Calculated properties

| crystal | space group | system | method | remark | result |
|---|---|---|---|---|---|
| tetragonal Hg1 Li2 Tl1(1 0 2) surface | P4/mmm | - | r²SCAN+rVV10 | - | surface energy 0.7 J/m^2 |
| TmPdAl | Pnma | - | r²SCAN with the coupling to phonons | - | r2SCAN electronic specific heat coefficient γ, including any spin-orbit correction 3.61 mJ/(mol K²) |
| As4SeS2 | R-3m | - | r²SCAN+rVV10 | - | magnetic moment 0.0 μB/atom |
| monoclinic Ho2 Mn1 Si2 | C2/m | - | r2SCAN | 4f moments left out | maximum local magnetic moment 3.41 μB; μ_0M_s 0.00 T; absolute spin polarisation at the Fermi level 0.00 %; energy of the lowest non-ferromagnetic order relative to the ferromagnetic state -156 meV per magnetic atom |
| Li2MnV(PO4)2F2 | P-1 | - | r²SCAN+U | - | magnetic moment 0.0 μB/atom |
| BiSb3Se6 | P21/m | - | HSE06 | - | calculated band-gap energy 1.4 eV |
| Al2GeTe | I-42d | - | r²SCAN, quasi-harmonic to first order | - | α_V/3 at room temperature (r2SCAN) 6.4 10⁻⁶/K; linear thermal expansivity α averaged from 300 K to 1000 K using the r2SCAN meta-GGA 7.1 10⁻⁶/K; Grüneisen γ (300 K, r²SCAN) 0.75; (∂P/∂T)_V at room temperature (r2SCAN) 1.05 MPa/K |
| tetragonal In2 Mg1 Sc5(1 0 0) surface | P4/mmm | - | r2SCAN | - | surface energy 1.2 J/m^2 |
| stannite Cu2CdSiTe4 | I-42m | - | HSE06, with r²SCAN's spin-orbit correction | - | calculated absorber energy bandgap (E_g) in the photodiode 1.16 eV |
| cubic Au1 Ir1 Ti6 | Pm-3 | - | r2SCAN | - | average volume per atom 16 Å³/atom |
| C15 HfCo₂ | Fd-3m | - | r2SCAN | - | G-modulus 90 GPa; Young's modulus E 233 GPa |
| otavite (CdCO3) | R-3c | - | optB86b-vdW | - | calculated band-gap energy 2.8 eV |
| rhombohedral C1 Mg1 N2 | R-3m | temperature: 300 | HSE06 | - | largest principal value of the lattice thermal conductivity tensor at room temperature (HSE06, phonon BTE) 26.23 W/mK; orientation-averaged phonon thermal conductivity at room temperature excluding phonon-isotope scattering (BTE with the HSE06 hybrid functional) 22.45 W/mK; Γ_4ph/Γ_total of heat-carrying modes (300 K, BTE, HSE06) 27.5 %; phonon mean-free-path at a normalised accumulated thermal conductivity of 0.5 at room temperature (Peierls–Boltzmann equation, HSE06) 19.6 nm; lattice contribution to the a-axis thermal conductivity at room temperature (HSE06 + BTE) 19.50 W/mK; phononic thermal conductivity κ_ph parallel to the crystallographic b axis at room temperature from the BTE at the HSE06 level 19.50 W/mK |
| rhombohedral S1 Se4 Zn5 | R3m | - | r2SCAN | - | BTE-calculated LTC along the a axis at room temperature using r2SCAN 15.57 W/mK; κ_lat,b (300 K, BTE, r2SCAN) 15.57 W/mK; r2SCAN BTE lattice thermal conductivity along c at room temperature 13.28 W/mK; phonon mean-free-path at a normalised accumulated thermal conductivity of 0.5 at room temperature (Peierls–Boltzmann equation, r²SCAN) 210.4 nm; lattice contribution to the thermal conductivity at room temperature (directional average, single isotope per element, r2SCAN + BTE) 15.41 W/mK; 4-phonon to total scattering rate ratio for heat-carrying modes (phonon BTE, r2SCAN, 300 K) 14.3 % |
| tetragonal O2 Pr2 Sb1 | I4/mmm | - | r2SCAN | - | formation energy -2.8 eV per atom |
| tetragonal Au1 Mg2 | I4/mcm | - | r2SCAN | - | bulk modulus K 67 GPa |
| Ag2SiS3 | Cc | - | PBEsol, with the gap widened to HSE06's | - | electronic part of the relative permittivity after widening the bandgap to that of HSE06 6.0; total (electronic + ionic) dielectric constant with the gap shifted to that of HSE06 9.4 |
| orthorhombic Hg2 S1 Te2 Zn1(1 0 0) surface | Cmc2₁ | - | r²SCAN+rVV10 | - | surface energy 0.2 J/m^2 |
| Sn2Se3 | P-3m1 | - | optB86b-vdW | - | density 6.00 g cm⁻³; energy above the lowest-energy combination of other phases 1 meV atom⁻¹; density of states at the Fermi level 0.39 per eV per atom |
| CuHgMn2O6 | C2/m | - | r²SCANh | - | formation energy -1.4 eV per atom |
| orthorhombic Al2 Co1 Y1 | Cmcm | - | anisotropic Eliashberg theory in r²SCAN | - | anisotropic Eliashberg Tc with the r2SCAN functional (incl. SOC correction, if any) 0.9 K |
| orthorhombic Cs2 Te3(0 1 1) surface | Pnma | - | r2SCAN | - | surface energy 0.1 J/m^2 |
| monoclinic B2 Mg1 O4 | C2/c | - | r2SCAN | - | formation energy -2.7 eV per atom |
| Sm3CuGeS7 | P63 | - | an optimally tuned hybrid (PBE-based) | 4f levels left out | calculated direct–fundamental bandgap difference (optimally tuned hybrid functional) 0.27 eV; optimally tuned α_SR 27.5 %; second central moment of the Wannier function used in the tuning procedure 2.52 Å² |